Calculated properties

Within optB86b-vdW, RuZrNbN2 (space group R3m) (-3% uniaxial strain along [0001]) is found to have a calculated electronic band gap of 0.00 eV.
Within GW (G0W0 from r2SCAN), 2H-YCuO2 (space group P63/mmc) (-4.5% biaxial strain in the (0001) plane, other dimensions held) is found to have an E<sub>onset</sub> (α = 10 μm⁻¹) of 3.732 eV, a R at 589 nm of 14.37 %, a n(589 nm) of 2.221, an extinction coefficient at 589 nm of 0.000, a n(193 nm) of 1.651 and an extinction coefficient at 193 nm of 0.482.